tetragonal ordered In₀.₅Al₀.₅N(110) surface (I4̄2d, tetragonal), 6.7 Å thin film
functional: PBE0@PBE
calculated band gap: 2.62 eV
experiment: In0.5Al0.5N (alloy, wurtzite, P63mc): optical gap = 2.56 eV (film, sputtered on sapphire, degenerate n-type 10^20-10^21 cm-3, Burstein-Moss shifted)

PbCdSSe (P3m1), (11-20) surface, 6.1 Å film
functional: DFT-PBE
calculated band gap: 1.18 eV